Computed values

- orthorhombic YScBN₃ in #44: HSE06 hybrid DFT calculated minimum direct band gap 1.786 eV
- TiSnS₂Se₂, sheet: DFT (PBEsol) lattice constant a 3.516 Å, lattice constant b 6.401 Å, avg. NN distance rNN 2.514 Å, z_max − z_min of the atomic positions 3.236 Å
- rhombohedral Li₂MgMnPd₄ in #166, ε_biax = -1.2% in the (0001) plane: DFT (PBEsol) electronic DOS in a window of about ±0.2 eV centered on the Fermi energy 0.248 states/eV per atom, spin polarization near the Fermi level -3.40 %, maximum atom-resolved spin moment 3.802 μ_B, strain energy 3.021 meV/atom, direction-averaged in-plane stress σip (positive for tension) -2.781 GPa
- rhombohedral ScYGa₂N₄ in #160, at the lattice parameters of ScInGa₂N₄: DFT (PBE) avg. NN distance rNN 2.201 Å, average Y-site bond length (6 nearest neighbors) 2.328 Å